LaMoN3 in C2/c | HSE06 | theoretical band gap E<sub>g</sub> 3.1 eV
BeFeV<sub>2</sub>P<sub>2</sub> in P-4m2, tetragonal | r²SCAN+rVV10 | theoretical band gap E<sub>g</sub> 0.0 eV
Mn<sub>2</sub>Li<sub>4</sub>As<sub>3</sub> in C222, orthorhombic | r²SCAN | theoretical band gap E<sub>g</sub> 0.0 eV
CsYHgSe3 in Cmcm | PBE | theoretical band gap E<sub>g</sub> 1.4 eV [measured: optical gap 2.54 eV (orthorhombic, single crystal, (001) face)]
cesium selenide in Cmce, orthorhombic | HSE06 | theoretical band gap E<sub>g</sub> 1.9 eV
LuRbF<sub>4</sub> in P4/mmm, tetragonal | HSE06 | theoretical band gap E<sub>g</sub> 7.8 eV
Zn(OH)2 in P21, no spin | r²SCAN+rVV10 | theoretical band gap E<sub>g</sub> 2.9 eV
BeGeF4 in P21/m | DD-RSH-CAM with spin-orbit coupling | theoretical band gap E<sub>g</sub> 9.2 eV